DFT results

Compound & Space group & Theory & Result \\
\hline
B2Pd3Pt & Pm, No. 6 & r2SCAN & average Bader volume per Pd atom 15.5 Å^3; average Bader volume per Pt atom 17.9 Å^3; average Bader volume per B atom 6.3 Å^3 \\
B2Ba2ClLuO6 & P21/m, No. 11 & r2SCAN & volume per atom 15.7 Å3/atom \\
Hf6CoGe2 & P-62m & r2SCAN & imaginary dielectric function ε_2 (interband only) at 0.5 eV 63; imaginary dielectric function ε_2 (interband only) at 0.75 eV 42; imaginary dielectric function ε_2 (interband only) at 1 eV 26; imaginary dielectric function ε_2 (interband only) at 1.25 eV 22; imaginary dielectric function ε_2 (interband only) at 1.5 eV 23; imaginary dielectric function ε_2 (interband only) at 2 eV 20 \\
Ba2InPPd6 & R-3m, No. 166 & r2SCAN & absolute value of the nuclear quadrupole coupling constant of indium 538 MHz; frequency of the uppermost In NQR line 89.7 MHz; electric field gradient V_zz at P 2.42 ×10²¹ V/m²; asymmetry parameter of the electric field gradient at P 0.00 \\
V5Cr4Au & P4/mmm & r2SCAN & DOS at E_F 0.81 per eV per atom \\
Be3O4Ra & P-62c, No. 190 & r2SCAN & 2p-projected electron count per O site in the occupied bands 5.1; centroid of the occupied O 2p PDOS (E_VBM = 0) -2.50 eV \\
AlFe2Ni5 & I4/mmm, No. 139 & r²SCAN + spin-orbit coupling & spin magnetization 1.03 T \\
Ba2BiIn3Pt4 & P-4m2, No. 115 & r2SCAN & bandwidth of hyperbolic dispersion 0.00 eV; mean imaginary dielectric constant ε₂ due to interband transitions at wavelengths of 800 to 2500 nm 40 \\
orthorhombic potassium tetrathioantimonate & - & r²SCAN+rVV10 & electron effective mass m_n* (density of states) 1.4 m_e; N_C (300 K) 4e+19 cm^-3; energy distance from the lowest conduction band to the next 0.00 eV; hole effective mass m_p* 2.0 m_e; valence band DOS mass 2.3 m_e; effective DOS N_v (T = 300 K) 8.9e+19 cm^-3 \\
Pt3Ta & P21/m, No. 11 & r2SCAN & 5d-projected electron count per Ta site in the occupied bands 3.8; Ta 5d-band center vs. E_F (occupied states) -3.81 eV; 5d-projected electron count per Pt site in the occupied bands 8.9; Pt 5d-band center vs. E_F (occupied states) -4.00 eV \\
AsKO5Pu & C2/c, No. 15 & r2SCAN & volume per atom 16.2 Å3/atom \\
Li3N4Ni4Sr3 & Immm, No. 71 & r2SCAN & elastic constant C11 104 GPa; elastic constant C12 31.8 GPa; elastic constant C13 27.5 GPa; elastic constant C22 390 GPa; elastic constant C23 26.7 GPa; elastic constant C33 113 GPa \\
CGa2Ru2Y2 & C2/m, No. 12 & r2SCAN & average Bader charge of Y 1.76 e; average Bader charge of Ru -0.64 e; average Bader charge of Ga -0.50 e; average Bader charge of C -1.23 e \\
B2Rh5SbSc2 & P4/mbm, No. 127 & r2SCAN & formation energy from the elements -0.87 eV per atom \\
CrP2O8 & C2/c & r2SCAN & electron effective mass m_n* (density of states) 2.7 m_e; N_C (300 K) 1.1e+20 cm^-3; ΔE to next CB (same spin) 0.00 eV; ΔE from CBM to opposite-spin CBM 1.86 eV; hole effective mass m_p* 1.9 m_e; valence band DOS mass 4.1 m_e \\
AuO3Se & P-1, No. 2 & HSE06 & calculated min. direct gap 2.43 eV; calculated fundamental gap including spin–orbit effects 2.18 eV; calculated lowest direct bandgap including spin-orbit interaction 2.32 eV \\